Simulation summary

When the tantalum cobalt silicide Ta₂CoSi₂ (space group C2/m) is calculated with DFT-PBEsol, the lowest optical phonon at the zone centre (negative if imaginary) is 105.0 cm⁻¹.
We ran DFT-PBEsol on Hf3RuCu2 (space group P4/mmm) and found that its lowest optical phonon at the zone centre (negative if imaginary) is 66.23 cm⁻¹.
When intermetallic Fe₅Pd₇ (space group C2/m) is calculated with MEAM (force field), the lowest optical phonon at the zone centre (negative if imaginary) is 62.44 cm⁻¹.
We ran MACE-MPA-0+D3(BJ) (machine-learned potential) on ordered Hf₀.₆Zr₀.₄Se₂ (space group C2/m) and found that its lowest optical phonon at the zone centre (negative if imaginary) is 35.95 cm⁻¹.
We ran DFT-PBEsol on intermetallic TiTaWAl (space group F4̄3m) and found that its lowest optical phonon at the zone centre (negative if imaginary) is 148.6 cm⁻¹.
We ran PET-MAD-S 1.6 (machine-learned potential) on ZrIrAs (space group P-62m) and found that its lowest optical phonon at the zone centre (negative if imaginary) is 58.28 cm⁻¹.
We ran rVV10 on ordered In₀.₇₅Ga₀.₂₅Se₀.₇₅S₀.₂₅ (space group Pm) and found that its lowest optical phonon at the zone centre (negative if imaginary) is 37.13 cm⁻¹.
When intermetallic MgZr₃Ti₂ (space group P4/mmm) is calculated with SevenNet-l3i5 (machine-learned potential), the lowest optical phonon at the zone centre (negative if imaginary) is 51.19 cm⁻¹.
We ran SevenNet-l3i5 (machine-learned potential) on Hf3BSe3 (space group P21/m) and found that its lowest optical phonon at the zone centre (negative if imaginary) is 52.66 cm⁻¹.
We ran PET-OMat-S (machine-learned potential) on intermetallic Mg₂RhAl₃ (space group P6₃/mmc) and found that its lowest optical phonon at the zone centre (negative if imaginary) is 61.43 cm⁻¹.
When intermetallic Ti₂NbAl₃ (space group P3̄m1) is calculated with DFT-PBEsol, the lowest optical phonon at the zone centre (negative if imaginary) is 97.44 cm⁻¹.
When Ti2MoFe (space group P4/mmm) is calculated with DFT-PBEsol, the lowest optical phonon at the zone centre (negative if imaginary) is 161.4 cm⁻¹.
When CdInSbS (space group R3m) is calculated with MACE-MPA-0+D3(BJ) (machine-learned potential), the lowest optical phonon at the zone centre (negative if imaginary) is 33.62 cm⁻¹.
We ran Stillinger-Weber (force field) on Hg₂ZnSTe₂ (space group I4̄m2) and found that its lowest optical phonon at the zone centre (negative if imaginary) is 52.17 cm⁻¹.
We ran MACE-MPA-0+D3(BJ) (machine-learned potential) on CaAg2SnS4 (space group I-42m) (remark: doubtful: it relaxed to a cell whose proportions differ from the given one's by over 8%) and found that its lowest optical phonon at the zone centre (negative if imaginary) is 32.89 cm⁻¹.
When the palladium silver telluride Pd₃AgTe (space group P2₁/m) is calculated with PET-OMat-S (machine-learned potential), the lowest optical phonon at the zone centre (negative if imaginary) is 17.59 cm⁻¹.
We ran DFT-PBEsol on the gold copper germanide Au₈CuGe₂ (space group C2/m) and found that its lowest optical phonon at the zone centre (negative if imaginary) is 26.00 cm⁻¹.
When BeZn₂SeTe₂ (space group P3m1) is calculated with PET-OMAD-S (machine-learned potential), the lowest optical phonon at the zone centre (negative if imaginary) is 40.52 cm⁻¹.
We ran PET-OMAD-S (machine-learned potential) on RuIrPd (space group P3m1) and found that its lowest optical phonon at the zone centre (negative if imaginary) is 58.64 cm⁻¹.
We ran DFT-PBEsol on intermetallic VWFe₂ (space group P4/mmm) and found that its lowest optical phonon at the zone centre (negative if imaginary) is 129.6 cm⁻¹.
When the rubidium gallium phosphide RbGaP (space group C2/m) is calculated with SevenNet-l3i5 (machine-learned potential), the lowest optical phonon at the zone centre (negative if imaginary) is 48.47 cm⁻¹.
We ran PET-OMAD-S (machine-learned potential) on Zr3CAs (space group Cmcm) and found that its lowest optical phonon at the zone centre (negative if imaginary) is 112.0 cm⁻¹.
When the scandium manganese aluminum silicide Sc₃MnAl₃Si₂ (space group P6̄2m) is calculated with SevenNet-0 (machine-learned potential) (remark: not the ground state), the lowest optical phonon at the zone centre (negative if imaginary) is 101.3 cm⁻¹.
We ran DFT-PBEsol on the rubidium beryllium fluoride RbBeF₃ (space group P2₁2₁2₁) and found that its lowest optical phonon at the zone centre (negative if imaginary) is 27.17 cm⁻¹.
When YS2 (space group C2/m) is calculated with DFT-PBEsol, the lowest optical phonon at the zone centre (negative if imaginary) is 85.08 cm⁻¹.
We ran PET-OMat-S (machine-learned potential) on Ti₄InC₂P (space group P6̄m2) and found that its lowest optical phonon at the zone centre (negative if imaginary) is 74.45 cm⁻¹.
When intermetallic CaMg₂Ir (space group Cmcm) is calculated with DFT-PBEsol, the lowest optical phonon at the zone centre (negative if imaginary) is 57.43 cm⁻¹.
When intermetallic IrRhPd (space group P3̄m1) is calculated with PET-OMat-S (machine-learned potential), the lowest optical phonon at the zone centre (negative if imaginary) is 53.96 cm⁻¹.
We ran DFT-PBEsol on intermetallic Ca₄RhAu₃ (space group R3̄m) and found that its lowest optical phonon at the zone centre (negative if imaginary) is 44.39 cm⁻¹.
When intermetallic CaYCu₂Ga₄ (space group Amm2) is calculated with SevenNet-0 (machine-learned potential), the lowest optical phonon at the zone centre (negative if imaginary) is 69.93 cm⁻¹.
When ordered Sn₀.₈Ge₀.₂S₀.₈Se₁.₂ (space group Cm) is calculated with PET-MAD-S 1.6+D3(BJ) (machine-learned potential), the lowest optical phonon at the zone centre (negative if imaginary) is 39.45 cm⁻¹.
We ran PET-MAD-S 1.6 (machine-learned potential) on intermetallic Rh₂Pd (space group I4/mmm) and found that its lowest optical phonon at the zone centre (negative if imaginary) is 128.3 cm⁻¹.